Calculated properties

With optB88-vdW//rev-vdW-DF2, we obtain for the reaction N2H4* → NH2NH* + H* on Ir(111) precovered with 13.6 F per nm² (1.03 nm² cell) (remark: not checked against measurements) a reaction energy E_rxn, non-interacting separate adsorbates of 1.22 eV. With optB88-vdW//r2SCAN+rVV10, we obtain for the reaction N-H* + HfCp2Cl2 → N-Hf(C5H5)2Cl* + HCl (HfCp2Cl2 = dichlorobis(cyclopentadienyl)hafnium) at a full inhibitor layer of acetylacetone (enol) (bound by Hacac + NH2* → C5H7O2* + NH3; 3.4 per nm²), less one molecule per cell, on amorphous Si3N4 with 4.3 NH2 and 4.3 NH per nm² (1.16 nm² cell) (remark: not checked against measurements; its edge-sharing tetrahedra may be unusually reactive; one patch of a glass that a learned potential made; the slab has a lower form) a ΔE, separated reactants → separated products of 1.90 eV.